PET-OMat-S (machine-learned potential) predicts that Cs5Sr2Bi3 [I4/mmm] has a shear modulus (Hill average) of 6.87 GPa, a Young's modulus (Hill average) of 17.35 GPa, an elastic constant C11 of 21.89 GPa, an elastic constant C12 of 8.59 GPa, an elastic constant C13 of 7.26 GPa and an elastic constant C33 of 20.26 GPa.

PET-MAD-S 1.6 (machine-learned potential) predicts that PbGe2 [P-6m2] has a shear modulus (Hill average) of 22.00 GPa, a Young's modulus (Hill average) of 57.41 GPa, an elastic constant C11 of 81.35 GPa, an elastic constant C12 of 35.17 GPa, an elastic constant C13 of 29.04 GPa and an elastic constant C33 of 92.56 GPa.

MACE-MPA-0 (machine-learned potential) predicts that Nb4Al3C6 [P63/mmc] has a shear modulus (Hill average) of 128.2 GPa, a Young's modulus (Hill average) of 329.9 GPa, an elastic constant C11 of 454.7 GPa, an elastic constant C12 of 203.0 GPa, an elastic constant C13 of 173.1 GPa and an elastic constant C33 of 340.2 GPa.

PET-OMAD-S (machine-learned potential) gives ordered InP0.875As0.125 [Fmm2] a shear modulus (Hill average) of 30.93 GPa, a Young's modulus (Hill average) of 79.80 GPa, a Poisson's ratio (Hill average) of 0.290, a Vickers hardness (empirical estimate) of 4.670 GPa, a longitudinal speed of sound in a polycrystal of 4.631 km/s and a transverse speed of sound in a polycrystal of 2.518 km/s.

SevenNet-l3i5 (machine-learned potential) gives Ni9Al2Ge [P4/mmm] a shear modulus (Hill average) of 74.46 GPa, a Young's modulus (Hill average) of 198.1 GPa, an elastic constant C11 of 255.3 GPa, an elastic constant C12 of 165.9 GPa, an elastic constant C13 of 164.8 GPa and an elastic constant C33 of 252.0 GPa.

PBE+D3(BJ) gives In2GaAlSb4 [R3m] a shear modulus (Hill average) of 23.50 GPa, a Young's modulus (Hill average) of 60.17 GPa, an elastic constant C11 of 80.31 GPa, an elastic constant C12 of 30.34 GPa, an elastic constant C13 of 25.02 GPa and an elastic constant C33 of 89.13 GPa.

DFT (PBE) gives HYO2 [Pmn21] a shear modulus (Hill average) of 55.23 GPa, a Young's modulus (Hill average) of 139.8 GPa, a Poisson's ratio (Hill average) of 0.266, a longitudinal speed of sound in a polycrystal of 6.345 km/s and a transverse speed of sound in a polycrystal of 3.585 km/s.

PET-OMat-S+D3(BJ) (machine-learned potential) gives MoSeTe [P-6m2] a shear modulus (Hill average) of 34.03 GPa, a Young's modulus (Hill average) of 84.71 GPa, an elastic constant C11 of 146.2 GPa, an elastic constant C12 of 44.61 GPa, an elastic constant C13 of 19.53 GPa and an elastic constant C33 of 74.10 GPa.

MACE-MPA-0 (machine-learned potential) predicts that InBSb2 [R3m] has a shear modulus (Hill average) of 14.35 GPa, a Young's modulus (Hill average) of 38.33 GPa, an elastic constant C11 of 51.37 GPa, an elastic constant C12 of 18.81 GPa, an elastic constant C13 of 56.79 GPa and an elastic constant C33 of 119.8 GPa.

RPBE predicts that ordered Cs0.75Rb1.25O [R3m] has a shear modulus (Hill average) of 2.49 GPa, a Young's modulus (Hill average) of 6.47 GPa and a Poisson's ratio (Hill average) of 0.299.

PET-OMat-S (machine-learned potential) predicts that TiMo3Ru4 [Cmmm] has a shear modulus (Hill average) of 111.8 GPa and a Young's modulus (Hill average) of 292.1 GPa.

rVV10 predicts that ordered Sn0.5Ge0.5S [Pmc2_1] has a shear modulus (Hill average) of 18.91 GPa, a Young's modulus (Hill average) of 47.33 GPa, a Poisson's ratio (Hill average) of 0.252 and a hole mass (harmonic mean over directions) of 0.719 m_e.